DFT results

[LDA] sinoite (disilicon dinitride oxide), chlorine substituting for oxygen, 1 in 6 (remark: doubtful: it includes the strain energy of another functional's geometry): energy of substitution = 6.51 eV
[PBE] FeAs2 in Pnnm, (010) surface, 15.0 Å film (remark: doubtful): E_surf = 1.28 J/m²